formula	symmetry	theory	remark	excess enthalpy over a mechanical mixture of P2/m VSn$_2$TaSe$_8$ and P2/m VSn$_2$TaTe$_8$ [meV per atom]
VSn$_2$TaTe$_5$Se$_3$	Pm, #6	PET-OMat-S (machine-learned potential)	doubtful: it includes the strain energy of another functional's geometry	7.201
VSn$_2$TaTe$_7$Se	Pm, #6	PET-OMat-S (machine-learned potential)	doubtful: it includes the strain energy of another functional's geometry	7.664
VSn2TaTe2Se6	Pm	PET-OMat-S (machine-learned potential)	doubtful: it includes the strain energy of another functional's geometry	-2.904